Simulation summary

ωB97M-V//ωB97X-D3(BJ) run on H⁺ elimination from RhH(PF₃)₂⁺ in vacuum to yield Rh(PF₃)₂ (remark: not checked against measurements) finished: dissociation energy at 0 K = 8.32 eV